{"compound": "amorphous SiO2 with a surface Si-CH3 density of 4.1 nm⁻²", "system": "O atom (in C7H6O; bonded to C, and to Si of the surface) of reacted benzaldehyde (turned into C8H9O (with CH3 from the slab, on Si)), coverage 0.69 per nm²", "method": "HSE06 ΔSCF on r2SCAN+rVV10 geometries", "remark": "its lab check passed, but had no case like this; one small patch, and a learned potential made the glass; other products may be lower", "O 1s core-level binding energy (CLBE, from the surface's pre-adsorption vacuum level, aligned to one measured peak) [eV]": 536.79, "O 1s core-level shift with respect to the substrate line [eV]": -0.49}